Calculated properties

- PdIrHf₂Si₂ (P2₁/c, #14): r2SCAN volume 15.8 Å³ per atom
- NiMn₅ (Amm2, #38), +1% uniaxial deformation along [010]: PBEsol density of states within about 0.2 eV of the Fermi level 1.294 states/eV per atom, energy relative to the unstrained cell 1.029 meV/atom, uniaxial stress, positive in tension 3.213 GPa
- CsAgAu2Se2 (C2/c): HSE06 calculated band gap 2.72 eV
- 2H-TaTe2 (P63/mmc): OFR2 (remark: doubtful: it includes the strain energy of another functional's geometry) formation energy -0.37 eV per atom
- Sn₂GeTeSe₃ (P1, #1), P1 ordering, 42% unlike pairs: r2SCAN density of states within about 0.4 eV of the Fermi level 0.331 states/eV per atom, energy relative to the Cm order -4.929 meV/atom
- C₂₀H₈N₂S₄ (P2₁, #4), P = 3 GPa: rVV10 calculated smallest direct gap 1.561 eV
- Co₆BSnPb (P4₂/mmc, #131): SevenNet-l3i5 (machine-learned potential) formation energy -0.04 eV per atom
- Mn₃Al₇ (P3m1, #156): PET-OMat-S (machine-learned potential) volume 14.7 Å³ per atom
- MnW5 (Cmmm), spins alternating (001) planes: PBEsol density of states within about 0.4 eV of the Fermi level 0.812 states/eV per atom, largest spin moment on one atom 0.842 μB
- ScLaSrO₄ (I4mm, #107): r2SCAN formation energy -3.55 eV per atom
- AsAt3 (R-3): r2SCAN+D3(BJ) volume 39.9 Å³ per atom
- Cd₂SeTe (P4̄m2, #115), uniaxial strain ∥ [100]: +3%, transverse dimensions constant: r2SCAN mean distance to the nearest neighbour 2.743 Å, shortest distance from Te to its first shell of neighbours 2.836 Å, longest distance from Te to its first shell of neighbours 2.847 Å
- Co (P4132), -2.4% biaxial strain in the (001) plane: PBEsol net magnetic moment 1.60 μB per atom [measured: unstrained Co (phase not stated): saturation moment per atom 1.71 μB (bulk crystalline)]
- PdSc₅Si₄ (P4/mmm, #123): PET-OMat-S (machine-learned potential) (remark: doubtful: the cell's symmetry or starting geometry may have kept it from a lower structure) formation energy -0.56 eV per atom
- MoV₂O₆ (P3̄1m, #162), +2.4% biaxial strain parallel to (0001): PBEsol density of states within about 0.2 eV of the Fermi level 0.443 states/eV per atom, spin polarisation near the Fermi level 56.78 %, largest spin moment on one atom 1.363 μB, energy relative to the unstrained cell 11.30 meV/atom, mean in-plane stress, positive in tension 7.961 GPa
- Hf2ZrTiO8 (C2/m): r2SCAN hole mass (harmonic mean over directions) 2.125 m_e
- Al₃GaP₃As (R3m, #160): r2SCAN elastic constant C13 42.46 GPa, elastic constant C33 173.5 GPa, elastic constant C44 45.24 GPa, Poisson's ratio (Hill average) 0.252, Vickers hardness (empirical estimate) 7.702 GPa, longitudinal speed of sound in a polycrystal 7.003 km/s
- CrRu3 (Pmm2): HSE06 calculated band gap 0.00 eV
- VTlF₈ (Amm2, #38), +1% uniaxial deformation along [001]: rSCAN mean electron effective mass 0.59 electron masses
- MnSiN₂ (P6₃/mmc, #194), lattice parameters set to MnCN₂ values: HISS (remark: doubtful) spin polarisation near the Fermi level 68.42 %
- Si5H10N2Te2 (C2/c), at 6 GPa: rVV10 hole mass (harmonic mean over directions) 0.779 m_e
- CrTaTi (Imma, #74): RPA@r2SCAN formation energy 0.01 eV per atom
- Hg₄MgS₃Te₂ (R3m, #160): PET-OMat-S (machine-learned potential) volume 30.3 Å³ per atom
- Mg₄P₂ClI (R3̄m, #166): PET-MAD-S 1.6 (machine-learned potential) elastic constant C11 105.9 GPa, elastic constant C12 35.89 GPa, elastic constant C13 19.37 GPa, elastic constant C33 93.72 GPa, elastic constant C44 6.82 GPa